DFT results

Boltzmann transport with scattering in proportion to the density of states (r2SCAN's bands fitted to HSE06's, with spin-orbit coupling) run on Ca2PdH4 (space group I4/mmm), temperature: 600, bands: hse06 finished: S (undoped, T = 600 K, τ⁻¹ ∝ DOS) = -271 uV/K
scattering in proportion to the density of states in r2SCAN with spin-orbit coupling run on As2Se3 (space group R-3m, rhombohedral), temperature: 600 finished: S (undoped, T = 600 K, τ⁻¹ ∝ DOS) = -138 uV/K